## bismuth oxide (Bi$_2$O$_3$) (R3), (10$\bar{1}$1) facet
DFT (r2SCAN) results
E$_{surf}$: 0.43 J m-2

## TbCuAuAs2 (P3m1), (0001) surface
DFT (r2SCAN) results
E$_{surf}$: 0.45 J m-2

## Ba2IrTaO6 (Fm-3m), (111) surface
DFT (r2SCAN) results
E$_{surf}$: 1.48 J m-2

## (100) ordered Ta$_{0.5}$Nb$_{2.5}$Se$_4$ surface (Pm)
DFT (r2SCAN) results
E$_{surf}$: 0.61 J m-2

## BaLaCuThS5 (Fmmm), (101) surface
DFT (r2SCAN) results
E$_{surf}$: 0.60 J m-2

## barium iron titanium oxide (Ba$_3$Fe$_2$TiO$_8$) (P4/mmm), (201) facet
r²SCAN+U results
E$_{surf}$: 0.98 J m-2

## Cd2TaNbO7 (Imma), (031) surface
DFT (r2SCAN) results
E$_{surf}$: 1.27 J m-2

## Pt$_2$CuAl intermetallic (P4/mmm), (103) facet
DFT (r2SCAN) results
E$_{surf}$: 1.68 J m-2

## (131) ordered Mg$_{0.5}$Cd$_{0.5}$As$_2$ surface (F222)
DFT (r2SCAN) results
remark: may be polar
E$_{surf}$: 0.59 J m-2

## sodium barium tin oxide (Na$_2$Ba$_9$Sn$_3$O$_4$) (Cmmm), (001) facet
r²SCAN+rVV10 results
E$_{surf}$: 0.66 J m-2

## cesium sodium yttrium bromide (Cs$_2$NaYBr$_6$) (R$\bar{3}$m), (11$\bar{2}$0) facet
DFT (r2SCAN) results
E$_{surf}$: 0.15 J m-2

## Gd6WO12 (R-3), (0001) surface
DFT (r2SCAN) results
E$_{surf}$: 0.84 J m-2

## mercury zinc beryllium telluride (HgZn$_2$BeTe$_4$) (I$\bar{4}$2m), (102) facet
r²SCAN+rVV10 results
E$_{surf}$: 0.41 J m-2

## (010) Hg$_2$ScIn$_3$Sn$_2$S$_{12}$ surface (C2/m)
r²SCAN+rVV10 results
E$_{surf}$: 0.75 J m-2

## silver oxide (Ag$_2$O) (Ibam), (130) facet
DFT (r2SCAN) results
E$_{surf}$: 0.69 J m-2

## lithium bismuth zinc oxide (Li$_3$BiZn$_2$O$_6$) (P3$_1$12), (10$\bar{1}$2) facet
r²SCAN+rVV10 results
E$_{surf}$: 1.13 J m-2